DFT results

| compound | symmetry | system | functional | remark | result | observed |
|---|---|---|---|---|---|---|
| rhombohedral O3PtZn | R-3 | - | r²SCAN | - | total magnetic moment per atom 0.00 μB per atom | - |
| orthorhombic AlBaPt2 | Pmmn | (001) surface | PET-MAD, on structures that it relaxed and DFT didn't | on (001), with the saddle 0.87 eV below the gas | MLIP activation barrier E_a for H2O dissociation from the gas phase at MLIP-optimized geometries 0.00 eV | - |
| GaAl3As4 | P-43m | - | G0W0 with spin-orbit coupling | - | calculated band gap 2.08 eV | Ga0.25Al0.75As (alloy, F-43m): band gap 2.0 eV (300 K, indirect, Schottky barrier photoresponse) |
| monoclinic Bi3S6Te | P2_1/m | - | LDA | - | volume 24.0 Å3/atom | - |
| Mg2HgTe3 | Cc | (010) surface | RPBE | on (010), next to Hg and Te | dissociative adsorption barrier of gas-phase H2 (RPBE) 1.29 eV; transition-state energy E_TS for dissociative adsorption of H2 with the RPBE functional 1.29 eV; final-state energy E_FS for H2 dissociation (adjacent fragments, RPBE) 0.95 eV | - |
| monoclinic CuF8O24S8Tl7 | Cm | - | HSE06 | - | calculated electronic band gap E_g with SOC included 4.70 eV; density 4.40 g/cm³; E_hull (compound itself excluded from the hull) 17 meV atom⁻¹ | - |
| orthorhombic Hf6NZr3 | Cmc2_1 | - | r²SCAN | - | total magnetic moment per atom 0.00 μB per atom | - |
| Sc4ZrN4 | R-3m | - | r²SCAN | - | B_0 162 GPa | - |